- K4CaU3O12 (space group Im-3m), electrons in the conduction band: r²SCAN+SOC (remark: The undoped crystal's own electrons and holes change the coefficient by 10 μV/K or more up to 10¹⁸ per cm³ at 900 K, and the second set's often at heavier doping and lower temperature too. Those values hang on the gap, and on giving electrons and holes the same relaxation time. r2SCAN usually makes a gap too narrow; The electrons are so heavy that they may hop rather than move in bands, which the calculation assumes) Seebeck coefficient α for a doping density of 1e+18/cm³ at 300 K -764 uV/K, Seebeck coefficient α for a doping density of 1e+19/cm³ at 300 K -566 uV/K, Seebeck coefficient α for a doping density of 1e+20/cm³ at 300 K -368 uV/K, Seebeck coefficient α for a doping density of 1e+21/cm³ at 300 K -173 uV/K
- BaNb4O11 (space group P6_322), holes: r²SCAN+SOC Seebeck coefficient α for a doping density of 1e+18/cm³ at 300 K 680 uV/K, Seebeck coefficient α for a doping density of 1e+19/cm³ at 300 K 484 uV/K, Seebeck coefficient α for a doping density of 1e+20/cm³ at 300 K 302 uV/K, Seebeck coefficient α for a doping density of 1e+21/cm³ at 300 K 162 uV/K
- CaMg2WN4 (space group Pmn2_1), holes: HSE06+SOC Seebeck coefficient α for a doping density of 1e+18/cm³ at 300 K 719 uV/K, Seebeck coefficient α for a doping density of 1e+19/cm³ at 300 K 522 uV/K, Seebeck coefficient α for a doping density of 1e+20/cm³ at 300 K 332 uV/K, Seebeck coefficient α for a doping density of 1e+21/cm³ at 300 K 172 uV/K
- ordered Ge0.3125Si0.6875 (space group P1), electrons in the conduction band: r²SCAN+SOC (remark: The undoped crystal's own electrons and holes change the coefficient by 10 μV/K or more up to 10¹⁹ per cm³ at 900 K, and the second set's often at heavier doping and lower temperature too. Those values hang on the gap, and on giving electrons and holes the same relaxation time. r2SCAN usually makes a gap too narrow. HSE06 gives these bands a gap of 1.03 eV) Seebeck coefficient α for a doping density of 1e+18/cm³ at 300 K -505 uV/K, Seebeck coefficient α for a doping density of 1e+19/cm³ at 300 K -309 uV/K, Seebeck coefficient α for a doping density of 1e+20/cm³ at 300 K -129 uV/K, Seebeck coefficient α for a doping density of 1e+21/cm³ at 300 K -37 uV/K
- Sr5Ga6O14 (space group P2_1/c), electrons in the conduction band: r²SCAN+SOC Seebeck coefficient α for a doping density of 1e+18/cm³ at 300 K -366 uV/K, Seebeck coefficient α for a doping density of 1e+19/cm³ at 300 K -179 uV/K, Seebeck coefficient α for a doping density of 1e+20/cm³ at 300 K -53 uV/K
- Ba2Pd(PO4)2 (space group C2/m), holes: r²SCAN+SOC (remark: The holes are so heavy that they may hop rather than move in bands, which the calculation assumes) Seebeck coefficient α for a doping density of 1e+18/cm³ at 300 K 753 uV/K, Seebeck coefficient α for a doping density of 1e+19/cm³ at 300 K 555 uV/K, Seebeck coefficient α for a doping density of 1e+20/cm³ at 300 K 356 uV/K, Seebeck coefficient α for a doping density of 1e+21/cm³ at 300 K 149 uV/K
- K2ZnGe2O6 (space group C222_1), holes: r²SCAN+SOC Seebeck coefficient α for a doping density of 1e+18/cm³ at 300 K 656 uV/K, Seebeck coefficient α for a doping density of 1e+19/cm³ at 300 K 458 uV/K, Seebeck coefficient α for a doping density of 1e+20/cm³ at 300 K 266 uV/K, Seebeck coefficient α for a doping density of 1e+21/cm³ at 300 K 104 uV/K
- Cu2ZnSiTe2Se2 (space group Fmm2), holes: HSE06+SOC Seebeck coefficient α for a doping density of 1e+18/cm³ at 300 K 399 uV/K, Seebeck coefficient α for a doping density of 1e+19/cm³ at 300 K 218 uV/K, Seebeck coefficient α for a doping density of 1e+20/cm³ at 300 K 99 uV/K, Seebeck coefficient α for a doping density of 1e+21/cm³ at 300 K 58 uV/K
- SrB4O6F2 (space group P-1), electrons in the conduction band: HSE06+SOC Seebeck coefficient α for a doping density of 1e+18/cm³ at 300 K -438 uV/K, Seebeck coefficient α for a doping density of 1e+19/cm³ at 300 K -244 uV/K, Seebeck coefficient α for a doping density of 1e+20/cm³ at 300 K -86 uV/K
- Ca6TiO8 (space group Fm-3m), electrons: HSE06+SOC Seebeck coefficient α for a doping density of 1e+18/cm³ at 300 K -652 uV/K, Seebeck coefficient α for a doping density of 1e+19/cm³ at 300 K -455 uV/K, Seebeck coefficient α for a doping density of 1e+20/cm³ at 300 K -262 uV/K, Seebeck coefficient α for a doping density of 1e+21/cm³ at 300 K -102 uV/K
- Ba4B2ON4 (space group Cmce), holes: HSE06+SOC Seebeck coefficient α for a doping density of 1e+18/cm³ at 300 K 658 uV/K, Seebeck coefficient α for a doping density of 1e+19/cm³ at 300 K 459 uV/K, Seebeck coefficient α for a doping density of 1e+20/cm³ at 300 K 260 uV/K, Seebeck coefficient α for a doping density of 1e+21/cm³ at 300 K 69 uV/K
- ScNbIr2Sb2 (space group Pmn2_1), electrons in the conduction band: r²SCAN+SOC (remark: The undoped crystal's own electrons and holes change the coefficient by 10 μV/K or more up to 10¹⁸ per cm³ at 600 K and up to 10¹⁹ at 900 K, and the second set's often at heavier doping and lower temperature too. Those values hang on the gap, and on giving electrons and holes the same relaxation time. HSE06 gives these bands a gap of 0.94 eV) Seebeck coefficient α for a doping density of 1e+18/cm³ at 300 K -484 uV/K, Seebeck coefficient α for a doping density of 1e+19/cm³ at 300 K -292 uV/K, Seebeck coefficient α for a doping density of 1e+20/cm³ at 300 K -128 uV/K, Seebeck coefficient α for a doping density of 1e+21/cm³ at 300 K -34 uV/K
- Ba2Ca2BiPO (space group I4mm), holes: r²SCAN+SOC (remark: The undoped crystal's own electrons and holes change the coefficient by 10 μV/K or more up to 10¹⁸ per cm³ at 300 K, up to 10¹⁹ at 600 K and up to 10¹⁹ at 900 K, and the second set's often at heavier doping and lower temperature too. Those values hang on the gap, and on giving electrons and holes the same relaxation time. r2SCAN usually makes a gap too narrow. HSE06 gives these bands a gap of 0.37 eV) Seebeck coefficient α for a doping density of 1e+18/cm³ at 300 K 350 uV/K, Seebeck coefficient α for a doping density of 1e+19/cm³ at 300 K 187 uV/K, Seebeck coefficient α for a doping density of 1e+20/cm³ at 300 K 59 uV/K
- C8H8CaO8 (space group P-1), holes: r²SCAN+SOC (remark: The holes are so heavy that they may hop rather than move in bands, which the calculation assumes) Seebeck coefficient α for a doping density of 1e+18/cm³ at 300 K 725 uV/K, Seebeck coefficient α for a doping density of 1e+19/cm³ at 300 K 526 uV/K, Seebeck coefficient α for a doping density of 1e+20/cm³ at 300 K 326 uV/K, Seebeck coefficient α for a doping density of 1e+21/cm³ at 300 K 109 uV/K
- SbSe2 (space group C2/m), holes: HSE06+SOC Seebeck coefficient α for a doping density of 1e+18/cm³ at 300 K 622 uV/K, Seebeck coefficient α for a doping density of 1e+19/cm³ at 300 K 424 uV/K, Seebeck coefficient α for a doping density of 1e+20/cm³ at 300 K 234 uV/K, Seebeck coefficient α for a doping density of 1e+21/cm³ at 300 K 71 uV/K
- ThNiSn (space group F-43m), electrons in the conduction band: HSE06+SOC Seebeck coefficient α for a doping density of 1e+18/cm³ at 300 K -368 uV/K, Seebeck coefficient α for a doping density of 1e+19/cm³ at 300 K -331 uV/K, Seebeck coefficient α for a doping density of 1e+20/cm³ at 300 K -155 uV/K, Seebeck coefficient α for a doping density of 1e+21/cm³ at 300 K -40 uV/K
- CuAlGeS4 (space group I-4), electrons in the conduction band: HSE06+SOC Seebeck coefficient α for a doping density of 1e+18/cm³ at 300 K -471 uV/K, Seebeck coefficient α for a doping density of 1e+19/cm³ at 300 K -277 uV/K, Seebeck coefficient α for a doping density of 1e+20/cm³ at 300 K -120 uV/K, Seebeck coefficient α for a doping density of 1e+21/cm³ at 300 K -57 uV/K
- molybdic anhydride (space group R3c), holes: HSE06+SOC Seebeck coefficient α for a doping density of 1e+18/cm³ at 300 K 757 uV/K, Seebeck coefficient α for a doping density of 1e+19/cm³ at 300 K 559 uV/K, Seebeck coefficient α for a doping density of 1e+20/cm³ at 300 K 365 uV/K, Seebeck coefficient α for a doping density of 1e+21/cm³ at 300 K 190 uV/K
- CuBS2 (space group P2_1), electrons in the conduction band: r²SCAN+SOC (remark: The undoped crystal's own electrons and holes change the coefficient by 10 μV/K or more up to 10¹⁸ per cm³ at 900 K, and the second set's often at heavier doping and lower temperature too. Those values hang on the gap, and on giving electrons and holes the same relaxation time. r2SCAN usually makes a gap too narrow. HSE06 gives these bands a gap of 1.96 eV) Seebeck coefficient α for a doping density of 1e+18/cm³ at 300 K -598 uV/K, Seebeck coefficient α for a doping density of 1e+19/cm³ at 300 K -400 uV/K, Seebeck coefficient α for a doping density of 1e+20/cm³ at 300 K -209 uV/K, Seebeck coefficient α for a doping density of 1e+21/cm³ at 300 K -65 uV/K
- Zn(AsF6)2 (space group P-1), holes: r²SCAN+SOC (remark: The holes are so heavy that they may hop rather than move in bands, which the calculation assumes) Seebeck coefficient α for a doping density of 1e+18/cm³ at 300 K 794 uV/K, Seebeck coefficient α for a doping density of 1e+19/cm³ at 300 K 596 uV/K, Seebeck coefficient α for a doping density of 1e+20/cm³ at 300 K 397 uV/K, Seebeck coefficient α for a doping density of 1e+21/cm³ at 300 K 200 uV/K
- HfZrTiNi2Pd2As4 (space group Pm), electrons in the conduction band: HSE06+SOC Seebeck coefficient α for a doping density of 1e+18/cm³ at 300 K 0 uV/K, Seebeck coefficient α for a doping density of 1e+19/cm³ at 300 K -1 uV/K, Seebeck coefficient α for a doping density of 1e+20/cm³ at 300 K -10 uV/K, Seebeck coefficient α for a doping density of 1e+21/cm³ at 300 K -35 uV/K
- Ag2Te4O11 (space group P-1), electrons in the conduction band: HSE06+SOC Seebeck coefficient α for a doping density of 1e+18/cm³ at 300 K -508 uV/K, Seebeck coefficient α for a doping density of 1e+19/cm³ at 300 K -315 uV/K, Seebeck coefficient α for a doping density of 1e+20/cm³ at 300 K -158 uV/K, Seebeck coefficient α for a doping density of 1e+21/cm³ at 300 K -62 uV/K
- BiMg2ScO6 (space group R3), holes: HSE06+SOC Seebeck coefficient α for a doping density of 1e+18/cm³ at 300 K 787 uV/K, Seebeck coefficient α for a doping density of 1e+19/cm³ at 300 K 589 uV/K, Seebeck coefficient α for a doping density of 1e+20/cm³ at 300 K 392 uV/K, Seebeck coefficient α for a doping density of 1e+21/cm³ at 300 K 203 uV/K
- Ta2Co2AlSb (space group I-42d), electrons in the conduction band: HSE06+SOC Seebeck coefficient α for a doping density of 1e+18/cm³ at 300 K -569 uV/K, Seebeck coefficient α for a doping density of 1e+19/cm³ at 300 K -373 uV/K, Seebeck coefficient α for a doping density of 1e+20/cm³ at 300 K -190 uV/K, Seebeck coefficient α for a doping density of 1e+21/cm³ at 300 K -57 uV/K